Computed values

compound	space group	functional	magnetic moment [μB per atom]
Pt3Ni3VSc	P6_3/mmc, hexagonal	DFT (r2SCAN)	0.04